{"compound": "sulfur–rubidium neutral-atom pair in isolation", "system": "positive sign corresponds to δ+ on Rb, lowest electronic state obtained", "method": "scalar-relativistic r2SCAN", "dipole moment function μ(R) at R = 0.2 Å [D]": -1.88, "dipole moment function μ(R) at R = 0.25 Å [D]": -1.36, "dipole moment function μ(R) at R = 0.3 Å [D]": -2.16, "dipole moment function μ(R) at R = 0.35 Å [D]": -0.63, "dipole moment function μ(R) at R = 0.4 Å [D]": -0.41, "dipole moment function μ(R) at R = 0.45 Å [D]": -0.57}
{"compound": "gaseous SeH(NEtMe)", "method": "PBE0-D3(BJ)", "molecular dipole moment [D]": 1.39, "E_HOMO [eV]": -6.65, "calculated HOMO–LUMO gap [eV]": 6.35, "E_ZPE [kJ/mol]": 310.4, "standard entropy S° at 298 K [J/(mol K)]": 354, "harmonic wavenumber of the strongest infrared band [cm-1]": 2966}
{"compound": "gaseous Fe(CO)(NO)", "system": "name: carbonyl(nitrosyl)iron", "method": "ωB97M-V without VV10//ωB97X-D3(BJ)", "remark": "spin-contaminated", "dipole moment μ [D]": 3.49}
{"compound": "gaseous 4-FC6H4NH2", "system": "name: 4-fluoroaniline", "method": "ωB97M-V without VV10//ωB97X-D3(BJ)", "dipole moment μ [D]": 2.85, "α_iso (static, electronic) [Å3]": 12.0}
{"compound": "an isolated pair of neutral Ca and Ge atoms", "system": "lowest electronic state found, positive if the Ge end is positive", "method": "scalar-relativistic r2SCAN", "dipole moment function μ(R) at R = 1.8 Å [D]": -7.56, "dipole moment function μ(R) at R = 2 Å [D]": -4.74, "dipole moment function μ(R) at R = 2.2 Å [D]": -2.41, "dipole moment function μ(R) at R = 2.4 Å [D]": -3.10}
{"compound": "gaseous Ru(Me-amd)2", "system": "name: bis(N,N'-dimethylacetamidinato)ruthenium", "method": "ωB97M-V without VV10//ωB97X-D3(BJ)", "dipole moment μ [D]": 0.01}
{"compound": "gaseous InH(OMe)", "system": "name: hydrido(methoxo)indium", "method": "ωB97M-V without VV10//ωB97X-D3(BJ)", "dipole moment μ [D]": 1.77}
{"compound": "an isolated pair of neutral I and Au atoms", "system": "lowest electronic state found, positive if the Au end is positive", "method": "scalar-relativistic r2SCAN", "dipole moment function μ(R) at R = 0.4 Å [D]": -3.47, "dipole moment function μ(R) at R = 0.45 Å [D]": -4.13, "dipole moment function μ(R) at R = 0.5 Å [D]": -1.11, "dipole moment function μ(R) at R = 0.6 Å [D]": -2.43, "dipole moment function μ(R) at R = 0.7 Å [D]": -1.94, "dipole moment function μ(R) at R = 0.8 Å [D]": -0.87}
{"compound": "gaseous SiMe3(OiPr)", "method": "PBE0-D3(BJ)", "molecular dipole moment [D]": 0.96, "E_HOMO [eV]": -7.51, "calculated HOMO–LUMO gap [eV]": 7.26, "E_ZPE [kJ/mol]": 549.6, "standard entropy S° at 298 K [J/(mol K)]": 453, "harmonic wavenumber of the strongest infrared band [cm-1]": 1060}
{"compound": "gaseous AlOF", "system": "name: fluorooxoaluminium", "method": "ωB97M-V without VV10//ωB97X-D3(BJ)", "dipole moment μ [D]": 3.48}
{"compound": "gaseous Cu(acac)(thf)", "system": "acac: acetylacetonato, thf: tetrahydrofuran", "method": "PBE0-D3(BJ)", "molecular dipole moment [D]": 4.36, "E_HOMO [eV]": -4.86, "calculated HOMO–LUMO gap [eV]": 4.44, "E_ZPE [kJ/mol]": 607.2, "standard entropy S° at 298 K [J/(mol K)]": 534, "harmonic wavenumber of the strongest infrared band [cm-1]": 1657}
{"compound": "gaseous Ge(CH2SiMe3)Cl3", "system": "name: trichloro(trimethylsilylmethyl)germane", "method": "ωB97M-V without VV10//ωB97X-D3(BJ)", "dipole moment μ [D]": 3.33}
{"compound": "gaseous HOSiH2OSiH2OSiH2OSiH2OH", "method": "ωB97X-D3(BJ)", "μ [D]": 2.35}
{"compound": "sodium–thallium neutral-atom pair in isolation", "system": "positive sign corresponds to δ+ on Tl, lowest electronic state obtained", "method": "scalar-relativistic r2SCAN", "dipole moment function μ(R) at R = 1.2 Å [D]": -4.01, "dipole moment function μ(R) at R = 1.3 Å [D]": -4.02, "dipole moment function μ(R) at R = 1.4 Å [D]": -4.07, "dipole moment function μ(R) at R = 1.5 Å [D]": -4.14, "dipole moment function μ(R) at R = 1.6 Å [D]": -4.23, "dipole moment function μ(R) at R = 1.8 Å [D]": -4.45}
{"compound": "gaseous SiHI2OCH3", "method": "ωB97X-D3(BJ)", "μ [D]": 1.32}
{"compound": "gaseous RuMe(CO)2", "system": "name: dicarbonyl(methyl)ruthenium", "method": "ωB97M-V without VV10//ωB97X-D3(BJ)", "dipole moment μ [D]": 2.04}
{"compound": "gaseous SbBr3", "system": "from the crystal with space group Pnma", "method": "rev-vdW-DF2", "remark": "the crystal's bond lengths may be wrong, to judge by measurements", "μ [D]": 2.16, "harmonic wavenumber of the lowest-frequency vibrational mode [cm-1]": 70, "⟨Sb–Br⟩ [Å]": 2.528}
{"compound": "technetium–tungsten neutral-atom pair in isolation", "system": "positive sign corresponds to δ+ on W, lowest electronic state obtained", "method": "scalar-relativistic r2SCAN", "dipole moment function μ(R) at R = 0.35 Å [D]": 2.81, "dipole moment function μ(R) at R = 0.4 Å [D]": -1.18, "dipole moment function μ(R) at R = 0.45 Å [D]": -0.49, "dipole moment function μ(R) at R = 0.5 Å [D]": 0.49, "dipole moment function μ(R) at R = 0.6 Å [D]": -2.65, "dipole moment function μ(R) at R = 0.7 Å [D]": -2.04}
{"compound": "gaseous LaCp3(NMe3)", "method": "PBE0-D3(BJ)", "molecular dipole moment [D]": 4.28, "E_HOMO [eV]": -5.65, "calculated HOMO–LUMO gap [eV]": 5.22, "E_ZPE [kJ/mol]": 981.2, "standard entropy S° at 298 K [J/(mol K)]": 616, "harmonic wavenumber of the strongest infrared band [cm-1]": 777}
{"compound": "an isolated pair of neutral S and Nb atoms", "system": "lowest electronic state found, positive if the Nb end is positive", "method": "scalar-relativistic r2SCAN", "dipole moment function μ(R) at R = 1.8 Å [D]": 2.83, "dipole moment function μ(R) at R = 2 Å [D]": 3.90}
{"compound": "gaseous TeH(NiPr2)", "method": "PBE0-D3(BJ)", "molecular dipole moment [D]": 1.19, "E_HOMO [eV]": -6.15, "calculated HOMO–LUMO gap [eV]": 5.51, "E_ZPE [kJ/mol]": 527.7, "standard entropy S° at 298 K [J/(mol K)]": 438, "harmonic wavenumber of the strongest infrared band [cm-1]": 2043}
{"compound": "gaseous TiCl3(OSiH3)", "method": "PBE0-D3(BJ)", "molecular dipole moment [D]": 2.43, "E_HOMO [eV]": -9.26, "calculated HOMO–LUMO gap [eV]": 6.13, "E_ZPE [kJ/mol]": 88.6, "standard entropy S° at 298 K [J/(mol K)]": 416, "harmonic wavenumber of the strongest infrared band [cm-1]": 937}
{"compound": "gaseous GeMe3(NHMe)", "system": "name: trimethyl(methylamino)germane", "method": "ωB97M-V without VV10//ωB97X-D3(BJ)", "dipole moment μ [D]": 0.80}
{"compound": "vanadium–tungsten neutral-atom pair in isolation", "system": "positive sign corresponds to δ+ on W, lowest electronic state obtained", "method": "scalar-relativistic r2SCAN", "dipole moment function μ(R) at R = 0.7 Å [D]": 0.29, "dipole moment function μ(R) at R = 0.8 Å [D]": -1.79, "dipole moment function μ(R) at R = 0.9 Å [D]": -2.07, "dipole moment function μ(R) at R = 1 Å [D]": -2.39, "dipole moment function μ(R) at R = 1.1 Å [D]": -2.70, "dipole moment function μ(R) at R = 1.2 Å [D]": -2.86}